DFT results

We ran r²SCAN+rVV10//rev-vdW-DF2 on the reaction HCOOH* → HCO* + OH* on Ru(0001) precovered with 1.3 dmbd per nm² (1.59 nm² cell, dmbd: 2,3-dimethylbutadiene) (remark: the same calculation in rev-vdW-DF2 missed its lab check on clean surfaces' barriers; any barrier to entering the layer is left out) and found that its transition-state energy relative to the gas-phase reactant is -0.85 eV.

When Mo((CH3)3CN)2Cl2* -> Mo((CH3)3CN)Cl2* + (CH3)3CN* on Mo(110) with 11.4×10¹⁴ O cm⁻² preadsorbed (surface cell area 1.75 nm²) is calculated with RPBE//rev-vdW-DF2 (remark: the layer has a lower arrangement that the search missed; the layer rearranges into a higher form than its reference, and a lower one may exist), the transition-state energy relative to the gas-phase reactant is 2.93 eV.

When the reaction Ir(hfac)(CO)2* → Ir(hfac)(CO)* + CO* on Ir(111) precovered with 5.6 NH per nm² (1.61 nm² cell, hfac: hexafluoroacetylacetonate) is calculated with r²SCAN+rVV10//rev-vdW-DF2 (remark: the same calculation in rev-vdW-DF2 missed its lab check on clean surfaces' barriers; the layer has a lower arrangement that the search missed; the barrier may be too high, as the path starts above the reactants' lowest state; counts from the reactant's rearranged layer; the top may be too high, as its layer is in a higher form than the reactant's; the search may have missed a lower arrangement of the layer), the transition-state energy relative to the gas-phase reactant is -2.46 eV and the ETS(covered) − ETS(clean), both relative to the gas phase is 0.88 eV.

When CH3CH(CH3)OH(ads) → CH3CH(CH3)O(ads) + H(ads) on MeCp-covered Rh(111) (1.9 MeCp/nm²) (surface cell area 1.57 nm²) is calculated with optB88-vdW//rev-vdW-DF2 (remark: the same calculation in rev-vdW-DF2 missed its lab check on clean surfaces' barriers; any barrier to entering the layer is left out), the transition-state energy relative to the gas-phase reactant is -0.20 eV.

When CoH(PF3)4* → CoH(PF3)3* + PF3* on the Co/Si-terminated CoSi(100) surface with 20.5 preadsorbed Co atoms/nm² (surface cell area 1.56 nm²) is calculated with rev-vdW-DF2 (remark: this method missed its lab check on clean surfaces' barriers; the path may rise further; only an estimate, as no saddle converged; further bonds break past the saddle), the transition-state energy relative to the gas-phase reactant is -0.42 eV.

When SiH3N(CH3)2* → SiH2N(CH3)2* + H* on Ta-precovered, Si-terminated TaSi2(10-12) (17.7 Ta/nm²) (surface cell area 1.53 nm²) is calculated with RPBE//rev-vdW-DF2 (remark: the layer has a lower arrangement that the search missed), the transition-state energy relative to the gas-phase reactant is -2.41 eV.

When the reaction Ru(acac)2(CO)2* → Ru(CH3C(O)CC(CH3)O)(acac)(CO)2* + H* on Al-terminated RuAl(100) precovered with 2.5 CH3 per nm² (1.61 nm² cell, acac: acetylacetonate) is calculated with RPBE//rev-vdW-DF2 (remark: the barrier may be far too high, as the path may not begin at the reactant's lowest pose; any barrier to entering the layer is left out), the transition-state energy relative to the gas-phase reactant is -0.16 eV.

When the reaction AlH3(N(CH3)3)* → AlH3* + N(CH3)3* on Al/Ni-terminated NiAl(110) precovered with 3.0 (EtCp) per nm² (surface cell area 1.64 nm²) is calculated with rev-vdW-DF2 (remark: this method missed its lab check on clean surfaces' barriers; the layer rearranges into a higher form than its reference, and a lower one may exist; any barrier to entering the layer is left out; only an estimate, as no saddle converged), the transition-state energy relative to the gas-phase reactant is -0.48 eV.